Q: What does r²SCAN+U+rVV10 give for In3Ti2Cl9 [Cmc21]?
A: The shortest Ti–Cl distance is 2.34 Å and the shortest In–Cl distance is 2.95 Å.

Q: What does r2SCAN give for TiNi2Si3 [I4/mmm, tetragonal]?
A: The spectral reflectance R(λ) at 450 nm is 52 %, the spectral reflectance R(λ) at 550 nm is 53 %, the spectral reflectance R(λ) at 633 nm is 54 % and the spectral reflectance R(λ) at 650 nm is 55 %.

Task: estimate the r²SCAN+rVV10 result for Cs2CoMnS4 [Fddd].
Answer: m(Co) 2.39 Bohr magnetons, m(Mn) -3.09 Bohr magnetons and m(S) 0.15 Bohr magnetons

Task: estimate the r2SCAN result for RbKCeF6 [P-31c].
Answer: formation energy -3.57 eV atom⁻¹

Task: estimate the r2SCAN result for Sr3In4Ge4 [Immm, orthorhombic] (remark: elastically unstable).
Answer: D_calc 5.69 g cm⁻³

Task: estimate the r²SCAN+rVV10 result for La5Sb4S [I4/m, tetragonal].
Answer: absorptive part of the interband relative permittivity at 0.5 eV 2.2, absorptive part of the interband relative permittivity at 0.75 eV 0.92, absorptive part of the interband relative permittivity at 1 eV 0.80, absorptive part of the interband relative permittivity at 1.25 eV 3.3, absorptive part of the interband relative permittivity at 1.5 eV 7.4 and absorptive part of the interband relative permittivity at 2 eV 8.1

Task: estimate the r²SCAN+SOC result for FrLiCdTe2 [I-4m2, tetragonal].
Answer: valence-band ΔSO 0.89 eV, SOC-induced valence-band spin splitting 0.00 meV, energy separation of the spin-split conduction bands 1 meV and conduction-band spin-splitting constant α 0.18 eV Å

Q: What does r2SCAN give for TiRhPtZn [I-4m2, tetragonal]?
A: The absorption cross section per unit volume of a small sphere in water from 400 to 700 nm is 10 μm²/μm³ and the absorption cross section per unit volume of a small sphere in water from 700 to 1350 nm is 4.4 μm²/μm³.

Task: estimate the r2SCAN result for CsLiCrO4 [P21/c].
Answer: second-order elastic constant C46 -1.2 GPa

Q: What does r2SCAN give for Sr3TbRhO6 [R-3c, rhombohedral]?
A: The Tb 5d orbital occupancy per atom is 1.4, the normalized first moment of the occupied Tb 5d projected density of states about the VBM is -3.42 eV, the Rh 4d orbital occupancy per atom is 7.3, the normalized first moment of the occupied Rh 4d projected density of states about the VBM is -2.40 eV, the O 2p orbital occupancy per atom is 5.1 and the normalized first moment of the occupied O 2p projected density of states about the VBM is -2.93 eV.

Q: What does r2SCAN give for Sc10Ga3Sb3 [P-62m, hexagonal]?
A: The avg. Bader charge (Sc) is 1.29 e, the avg. Bader charge (Ga) is -2.23 e and the avg. Bader charge (Sb) is -2.05 e.

Q: What does r²SCAN+U give for Na3NiCo3O8 [R-3m]?
A: The ∂Eg/∂p is -6.2 meV/GPa, the computed slope of Eg versus the natural logarithm of volume is 0.81 eV, the computed volume deformation potential of the minimum direct band gap is 0.94 eV and the bulk modulus −V(∂P/∂V) is 130 GPa.

Q: What does r2SCAN give for Sr2CoCuSn4 [Amm2, orthorhombic]?
A: The second-order elastic constant C44 is 26.6 GPa, the second-order elastic constant C55 is 43.3 GPa and the second-order elastic constant C66 is 33.1 GPa.

Task: estimate the r²SCAN+rVV10 result for LaPoCl [P4/nmm, tetragonal].
Answer: computed Eg^dir (with SOC) 0.11 eV

Task: estimate the r²SCAN+U result for Cu5SnO4(BO3)2 [P21/c, monoclinic].
Answer: avg. Bader charge (Cu) 1.24 e, avg. Bader charge (Sn) 2.57 e, avg. Bader charge (B) 2.41 e and avg. Bader charge (O) -1.36 e

Q: What does r2SCAN give for VPd2Pt6 [C2/m, monoclinic]?
A: The shortest Pd–Pt distance is 2.68 Å, the shortest V–Pt distance is 2.69 Å and the minimum Pt–Pt interatomic distance is 2.71 Å.

Q: What does r2SCAN give for ZrPtSi [Pnma, orthorhombic]?
A: The EFG Vzz (Zr) is -4.05 ×10²¹ V/m², the ηQ(Zr) is 0.06, the absolute value of eQV_zz/h at the zirconium nucleus is 17.2 MHz, the highest nuclear quadrupole resonance frequency of zirconium is 5.17 MHz, the EFG Vzz (Si) is 1.92 ×10²¹ V/m² and the ηQ(Si) is 0.02.

Task: estimate the r2SCAN result for Ni5B2 [C2/c, monoclinic].
Answer: absorptive part of the interband relative permittivity at 3 eV 11 and absorptive part of the interband relative permittivity at 5 eV 8.1

Task: estimate the r2SCAN result for SrCu2SiP [I4mm, tetragonal].
Answer: avg. Bader charge (Sr) 1.37 e, avg. Bader charge (Cu) -0.04 e, avg. Bader charge (Si) -0.05 e and avg. Bader charge (P) -1.24 e

Q: What does r²SCAN+SOC give for K2CeUO6 [Fm-3m]?
A: The SOC-induced valence-band spin splitting is 0.00 meV, the valence-band spin-splitting coefficient α is 0.00 eV Å, the energy separation of the spin-split conduction bands is 0.00 meV and the conduction-band spin-splitting constant α is 0.00 eV Å.

Task: estimate the r2SCAN result for YZrNi2 [P21/m, monoclinic].
Answer: absorptive part of the interband relative permittivity at 0.5 eV 78, absorptive part of the interband relative permittivity at 0.75 eV 53, absorptive part of the interband relative permittivity at 1 eV 34, absorptive part of the interband relative permittivity at 1.25 eV 27, absorptive part of the interband relative permittivity at 1.5 eV 24 and absorptive part of the interband relative permittivity at 2 eV 22

Q: What does r2SCAN give for LuPtSi [Pnma]?
A: The rigidity modulus is 71.6 GPa, the Young's modulus E is 186 GPa, the Poisson's ratio is 0.30, the D_calc is 12.4 g cm⁻³, the bulk modulus −V(∂P/∂V) is 150 GPa and the universal anisotropy is 0.30.

Q: What does r²SCAN+U give for BaCaFeF7 [P21/c, monoclinic]?
A: The energy above the hull (EAH) is 27 meV/atom and the D_calc is 4.26 g cm⁻³.

Q: What does r2SCAN give for BaCo2AsP [I4mm, tetragonal]?
A: The L* value is 68, the CIELAB a* is 0.00, the yellowness (b*) is 6 and the C*ab is 6.

Task: estimate the r2SCAN result for Tb2O(SeO3)2 [P42/ncm, tetragonal].
Answer: second-order elastic constant C11 167 GPa, second-order elastic constant C12 106 GPa, second-order elastic constant C13 74.5 GPa, second-order elastic constant C33 192 GPa, second-order elastic constant C44 57.9 GPa and second-order elastic constant C66 61.1 GPa

Q: What does r2SCAN give for Sc4Ni2In5 [P2/m, monoclinic]?
A: The In 5p orbital occupancy per atom is 2.3 and the occupied In 5p band center relative to the Fermi level is -2.72 eV.

Task: estimate the r2SCAN result for Ta6Mo [I4/mmm, tetragonal].
Answer: product of resistivity and electron mean free path along the least favourable axis 8.76 ×10⁻¹⁶ Ω m²

Task: estimate the r²SCAN+rVV10 result for Cs2Hg3S4 [Ibam, orthorhombic].
Answer: second-order elastic constant C11 41.5 GPa, second-order elastic constant C12 22.6 GPa, second-order elastic constant C13 18.4 GPa, second-order elastic constant C22 43.3 GPa, second-order elastic constant C23 20.6 GPa and second-order elastic constant C33 43.5 GPa

Task: estimate the r2SCAN result for MgRu2Sb [Fm-3m].
Answer: real part ε1 of the complex permittivity for 633 nm light 11 and imaginary dielectric function ε2(633 nm) 13

Q: What does r²SCAN shifted to the HSE06 gap+SOC give for bismuth(III) fluoride [Cmcm, orthorhombic]?
A: The refractive index at 589 nm for light polarized along a is 1.94, the n (E ∥ b, λ = 589 nm) is 1.89 and the refractive index for 589 nm light polarised parallel to the c-axis is 1.91.
Measurements on BiF3 (phase not stated) find a refractive index of 1.64 (at 10000 nm) and a refractive index of 1.74 (at 589 nm).

Task: estimate the HSE06 result for Fr2Te5 [C2/m, monoclinic].
Answer: computed band gap 1.14 eV

Q: What does r2SCAN give for TiTcBe4 [F-43m, cubic]?
A: The formation energy is -0.44 eV atom⁻¹.